Simulation summary

InVO<sub>2</sub>Se<sub>2</sub> (P-6m2, no. 187) | LDA | spin polarization near the Fermi level: -25.36 % | maximum site-projected spin moment: 0.426 Bohr magnetons
Mn<sub>3</sub>Ru<sub>3</sub>Sn<sub>2</sub> (P4mm, no. 99) | PBE | average DOS within approximately ±0.2 eV of the Fermi level: 0.977 states/eV per atom | spin polarization near the Fermi level: 10.52 % | maximum site-projected spin moment: 2.730 Bohr magnetons
hexagonal trisodium bismuthide (P6<sub>3</sub>/mmc, no. 194) | LDA (remark: without LO-TO splitting) | ω<sub>max</sub>(Γ): 196 cm-1
Mg<sub>2</sub>Mo<sub>2</sub>FeO<sub>8</sub> (Cmce, no. 64) | PBE+U | unit-cell parameter a: 6.150 Å | length of lattice vector b: 11.76 Å | lattice constant c: 8.878 Å
InGa<sub>2</sub>AlS<sub>6</sub> (R3, no. 146) | SevenNet-l3i5 (machine-learned potential) | bulk modulus B<sub>0</sub>: 74 GPa
aluminium antimonide (F-43m, no. 216), biaxially strained by -4.5% in the (001) plane | GW (G₀W₀@PBE) | computed direct gap E<sub>g</sub>,dir: 2.550 eV; vs experimental value: unstrained AlSb (F-43m): smallest direct gap = 2.22 eV (300 K, optical)
ordered Cd<sub>0.5</sub>Zn<sub>0.5</sub>S (Ima2, no. 46), biaxially strained by -4.5% in the (100) plane | r2SCAN | maximum first-shell bond length around sulfur: 2.507 Å | relative change in the (100) interplanar spacing: 4.679 %
CrCoAs<sub>2</sub> (Pmc2<sub>1</sub>, no. 26) | MACE-MPA-0 (machine-learned potential) (remark: without LO-TO splitting) | ω<sub>max</sub>(Γ): 234 cm-1
K<sub>2</sub>CdSiSe<sub>4</sub> (I-4, no. 82), uniaxial strain ε = +0.5% along [110] | LAK | computed E<sub>gap</sub>: 2.64 eV
AgCu<sub>2</sub>Al<sub>2</sub> (R3m, no. 160) | SevenNet-l3i5 (machine-learned potential) | lowest zone-center optical phonon frequency (negative if imaginary): 56.18 cm-1
BiSbSe<sub>3</sub> (R3m, no. 160) | LDA | formation energy from the elements: -0.28 eV per atom
KBiSn<sub>2</sub>O<sub>6</sub> (Amm2, no. 38), uniaxial strain ε = +1% along [010] | SevenNet-0+D3(BJ) (machine-learned potential) | energy difference ΔE with respect to the unstrained lattice: 0.770 meV/atom | stress along the uniaxial loading direction (positive for tension): 1.778 GPa
CoNiAl (I4mm), -1.5% uniaxial strain along [110] | PBE | unit-cell parameter a: 2.799 Å | lattice constant c: 8.856 Å | density ρ: 6.923 g/cm³ | mean nearest-neighbour distance: 2.457 Å | distance from aluminum to the closest atom in its first coordination shell: 2.453 Å | maximum first-shell bond length around aluminum: 2.467 Å
sodium tetrahydroaluminate (P4<sub>2</sub>/nmc, no. 137) | AM05 | conduction-band effective mass: 0.69 m₀
Ru<sub>2</sub>IrNi (P2/m, no. 10), P = 20 GPa | PBEsol | average DOS within approximately ±0.2 eV of the Fermi level: 1.111 states/eV per atom | average v<sub>F</sub>: 4.181 10⁵ m/s
TiVFe<sub>2</sub> (P4/mmm, no. 123) | rSCAN (remark: doubtful) | net spin moment: 0.23 μB per atom
ordered PbS<sub>0.5</sub>Se<sub>0.5</sub> (P4/mmm, no. 123) | r2SCAN | unit-cell parameter a: 4.301 Å | lattice constant c: 6.079 Å | density ρ: 7.759 g/cm³ | mean nearest-neighbour distance: 3.039 Å | distance from selenium to the closest atom in its first coordination shell: 3.039 Å | maximum first-shell bond length around selenium: 3.041 Å
InBiS<sub>2</sub> (P3m1, no. 156) | PBE | computed E<sub>gap</sub>: 1.05 eV
GST-124, 2D form | HSE06 | computed direct gap E<sub>g</sub>,dir: 1.090 eV
ordered Sn<sub>0.5</sub>Si<sub>0.5</sub>O<sub>2</sub> (P-6m2, no. 187) | r2SCAN (remark: doubtful) | formation energy from the elements: -2.18 eV per atom
AlB<sub>3</sub>N<sub>3</sub>P (P3m1, no. 156) | GFN1-xTB (tight binding) (remark: doubtful: it relaxed to a cell whose proportions differ from the given one's by over 8%) | V/N: 11.1 A^3/atom
rocksalt titanium(III) nitride (Fm-3m, no. 225) | PBE (remark: without LO-TO splitting) | ω<sub>max</sub>(Γ): 506 cm-1
InGaSeTe (Fmmm) | MACE-MPA-0 (machine-learned potential) | lowest zone-center optical phonon frequency (negative if imaginary): -41.84 cm-1
InGa3AlAs5 (Imm2), Imm2 order with 20% unlike pairs | HSEsol (remark: doubtful: it includes the strain energy of another functional's geometry) | energy per atom referenced to the Imm2-ordered phase with 40% unlike pairs: -2.383 meV/atom